β-Si3N4(0001) with 6.0 Si-H and 6.0 NH per nm², reaction RuO4 → RuO4(H)* (in which the surface's Si-H bond parts, with what it took from the surface in brackets), 1.50 nm² cell, gas at 10 Pa by transition-state theory on rev-vdW-DF2//r²SCAN+rVV10 (remark: this method missed its lab check on sticking probabilities; an electron probably moves on adsorption; the path was followed in a higher electronic state; with estimated vibrations) => log10 of the rate constant from the adsorbed state in s⁻¹ at 250 °C 9.2
methylated amorphous SiO2 (a model of SiOCH), with 2.8 Si-CH3 and 1.4 OH per nm², reaction O-H* + Ta(NtBu)(NMe2)3 → O-Ta(NHtBu)(NMe2)3* (Ta(NtBu)(NMe2)3 = (tert-butylimido)tris(dimethylamido)tantalum), 1.45 nm² cell, gas at 10 Pa by transition-state theory on ωB97M-V//r²SCAN+rVV10 (remark: r2SCAN+rVV10 missed its lab check on sticking probabilities; one patch of a glass that a learned potential made; the slab may have a lower form; with estimated vibrations) => log10 of the rate constant from the adsorbed state in s⁻¹ at 250 °C 8.5